Simulation summary

NbTi2Si6 (C222); DFT (r2SCAN); average interband dielectric loss factor ε″ over the 800–2500 nm band: 25
GaZn2Ir5B2 (P4/mbm); DFT (r2SCAN); average interband dielectric loss factor ε″ over the 800–2500 nm band: 25
AlZr2Si (Amm2); DFT (r2SCAN); average interband dielectric loss factor ε″ over the 800–2500 nm band: 21
InAg6Mg (P4/mmm); DFT (r2SCAN); average interband dielectric loss factor ε″ over the 800–2500 nm band: 24
IrMnSi (P-62m); DFT (r2SCAN); average interband dielectric loss factor ε″ over the 800–2500 nm band: 25
LaZrCo (P4/nmm); DFT (r2SCAN); average interband dielectric loss factor ε″ over the 800–2500 nm band: 25
Ti4GeC3 MAX phase; DFT (r2SCAN); average interband dielectric loss factor ε″ over the 800–2500 nm band: 28
WTiHf (Imma); DFT (r2SCAN); average interband dielectric loss factor ε″ over the 800–2500 nm band: 42
Au4AgLa2Si3 (P-4m2); DFT (r2SCAN); average interband dielectric loss factor ε″ over the 800–2500 nm band: 31
Nb12Ge3As (Pmmm); DFT (r2SCAN); average interband dielectric loss factor ε″ over the 800–2500 nm band: 48
RhHf2Ge2 (P4/mbm); DFT (r2SCAN); average interband dielectric loss factor ε″ over the 800–2500 nm band: 22
ZrLa3 (I4/mmm); DFT (r2SCAN); average interband dielectric loss factor ε″ over the 800–2500 nm band: 64
Al3AgZr12 (P4/mmm); DFT (r2SCAN); average interband dielectric loss factor ε″ over the 800–2500 nm band: 52
Pb3AgZr5 (P63/mcm); DFT (r2SCAN); average interband dielectric loss factor ε″ over the 800–2500 nm band: 27
Ru2SmGe2 (I4/mmm); DFT (r2SCAN); average interband dielectric loss factor ε″ over the 800–2500 nm band: 20
RhMg6Sb2 (P-62m); DFT (r2SCAN); average interband dielectric loss factor ε″ over the 800–2500 nm band: 22
ZnFe5Ti4 (P4/mmm); DFT (r2SCAN); average interband dielectric loss factor ε″ over the 800–2500 nm band: 37
LaScGaAl (F-43m); DFT (r2SCAN); average interband dielectric loss factor ε″ over the 800–2500 nm band: 31
Ru3Mo (P63/mmc); DFT (r2SCAN); average interband dielectric loss factor ε″ over the 800–2500 nm band: 57
Rh5RuB4 (C2/m); DFT (r2SCAN); average interband dielectric loss factor ε″ over the 800–2500 nm band: 39
MnPd6Ge (P4/mmm); DFT (r2SCAN); average interband dielectric loss factor ε″ over the 800–2500 nm band: 41
In2Ba2Ge2As (C2/m); DFT (r2SCAN); average interband dielectric loss factor ε″ over the 800–2500 nm band: 12
GaZn11Zr (C2/m); DFT (r2SCAN); average interband dielectric loss factor ε″ over the 800–2500 nm band: 33
Au2NdGe2 (I4/mmm); DFT (r2SCAN); average interband dielectric loss factor ε″ over the 800–2500 nm band: 25